DFT results

(11-22)-oriented PtThSi surface (P-6m2, hexagonal) by r²SCAN => work function 3.6 eV
La2PbSi2 (Cmmm) by r2SCAN+rVV10 => calculated band gap 0.0 eV
(221)-oriented L12 Rh3Ti surface by r²SCAN => work function 4.4 eV
Pr3Cu4Si4 (Immm), (100) surface by r²SCAN => surface energy 1.4 J/m²